{"formula": "wurtzite ZnO", "case": "substitutional cobalt on the zinc site, charge +1, spin 2, about Cs symmetry, nucleus: O with 1 Co at 1.86 Å and 3 Zn at 2.02 to 2.06 Å, 1.86 Å from the atom with the most spin", "xc": "PBEsol on HSE06 geometries", "remark": "not a gapped ground state in this method", "a_iso(¹⁷O) [MHz]": -11.9, "A_dip(¹⁷O) (A∥ = A_iso + 2A_dip) [MHz]": -3.11, "¹⁷O quadrupole coupling constant [MHz]": -0.76, "net spin within the atom's Voronoi cell [electrons]": 0.225}
{"formula": "t-ZrO2", "case": "substitutional boron on the oxygen site", "xc": "r2SCAN", "net atomic charge of B from Bader analysis, defect charge state +5 [e]": 2.42, "net atomic charge of B from Bader analysis, defect charge state -3 [e]": -1.73}